When CuS2 on ZnO(0001) is calculated with r2SCAN, the γ_int is 0.84 J/m2.
We ran r2SCAN+rVV10 on a film of V3B2(110) on tetragonal HfO2(100) and found that its shortest interatomic distance across the interface is 1.92 Å and its interface dipole Δ is 2.52 eV.
When a film of Sr2Ru3O10(110) on RbNdS2(10-14) is calculated with r2SCAN+rVV10, the shortest interatomic distance across the interface is 2.30 Å and the interface dipole Δ is 0.75 eV.
When cubic ZnS(110) covered by TiSe2(0001) is calculated with r2SCAN+rVV10 with HSE06 band edges (remark: this method failed a lab check: a barrier's change between two metals on one substrate), the electron barrier height is 2.14 eV and the hole barrier height is 1.26 eV.
We ran r2SCAN+rVV10 on Fm-3m MgSe(100) on P42/mbc PdSe(001) and found that its work of separation (WoS) is 0.89 J/m2, its shortest interatomic distance across the interface is 2.51 Å and its interface dipole Δ is -0.64 eV.
We ran r2SCAN+rVV10 on a film of Zr2Ni(110) on SnS(100) and found that its shortest interatomic distance across the interface is 2.44 Å and its interface dipole Δ is -0.91 eV.
We ran r2SCAN+rVV10 with HSE06 band edges on Pt3Sn(111) deposited on GaN(10−10) (wurtzite type) and found that its electron barrier height is 1.73 eV.
We ran r2SCAN on crystalline Hf3Ti on amorphous HfSiO4 with 4.5 O/nm² between them (remark: a learned potential made the glass; this method failed its lab check) and found that its Φm,eff is 3.651 eV.
When the interface between Pt3Te4 and GaN(0001) is calculated with r2SCAN with HSE06 band edges (remark: this method failed its lab check), the electron barrier height is 1.04 eV and the hole barrier height is 2.11 eV.
We ran r2SCAN with HSE06 band edges on Sc3RuC4 on Cd2SeTe(110) (remark: this method failed its lab check) and found that its electron barrier height is -0.35 eV and its hole barrier height is 1.44 eV.
We ran r2SCAN+rVV10 on P4/mmm TiAlN2(001) [rock salt (100)] on Cmcm CaTi2O4(001) and found that its work of separation (WoS) is 2.27 J/m2, its shortest interatomic distance across the interface is 1.80 Å and its contact potential difference Φ(TiAlN2) − Φ(CaTi2O4) is -0.13 eV.
When the AlN–Ga0.625Al0.375N heterointerface grown on GaN(0001) is calculated with HSE06 + SOC (remark: this method failed a lab check: barrier for holes), the valence band offset Ev(AlN) − Ev(Al0.375Ga0.625N) is -0.255 eV.
When a-ZrO2 with a largely disordered AlHf metal gate is calculated with r2SCAN (remark: a learned potential made the glass), the separated-electrode WF is 3.761 eV and the unrelaxed W_sep is 3.699 J/m2.
We ran r2SCAN on Zn substituting for Ga or In at the In0.25Ga0.75As/GaAs(001) interface (1.56×10¹⁴ per cm²) and found that its substitutional impurity energy on the gallium site in the bulk region of GaAs, referenced to the principal interface site is 0.13 eV, its energy change on moving the impurity from the main interface site to the Ga site in the 7th atomic layer of GaAs is 0.13 eV, its relative energy (substituting for Ga in atomic layer 3 of GaAs, vs. main interface site) is 0.10 eV, its site energy w.r.t. the main interface site (substituting for Ga, 1st GaAs atomic layer) is 0.08 eV, its substitutional impurity energy on the gallium site in the second atomic plane of In0.25Ga0.75As, referenced to the principal interface site is 0.00 eV and its substitutional impurity energy on the gallium site in the bulk region of In0.25Ga0.75As, referenced to the principal interface site is -0.03 eV.
We ran r2SCAN+rVV10 on a film of TiW(100) [bcc (100)] on Ge(100) and found that its shortest interatomic distance across the interface is 2.44 Å and its interface dipole Δ is -0.65 eV.
When Hg0.375Zn0.625S/In0.25Ga0.75As on Ge(110) is calculated with HSE06 + SOC, the valence band offset Ev(Hg0.375Zn0.625S) − Ev(In0.25Ga0.75As) is -1.180 eV, the calculated bandgap of Hg0.375Zn0.625S is 1.799 eV and the calculated bandgap of In0.25Ga0.75As is 0.977 eV.